bare, unpassivated amorphous InGaZnO4, surface Zn atom (bonded to 3 O, and to Cl of the adsorbate; 1.7 Å below the adsorbate-free surface's top heavy atom) beside intact adsorbed InCl3, 0.86 nm⁻² coverage
functional: r2SCAN ΔSCF on r2SCAN+rVV10 geometries
remark: its lab check passed, but had no case like this; one small patch, and a learned potential made the glass
EB(Zn 2p3/2) − EB(substrate Zn 2p3/2): 0.50 eV
Zn 2p3/2 initial-state shift vs. the substrate line: 0.47 eV
core-hole screening contribution to the Zn 2p3/2 BE shift relative to the substrate signal: 0.03 eV